Simulation summary

crystal & space group & method & result \\
\hline
Mo3Fe2 & P4/m & DFT (r2SCAN) & maximum local magnetic moment 2.36 μB; net magnetization 0.00 T; spin polarization ratio at the Fermi energy (absolute value) 0.00 %; magnetic energy difference ΔE = E_other − E_FM (lowest-energy other order) -113 meV per magnetic atom \\
CuMgAuO2 & Amm2 & DFT (r2SCAN) & maximum local magnetic moment 0.60 μB; net magnetization 0.02 T; spin polarization ratio at the Fermi energy (absolute value) 3 % \\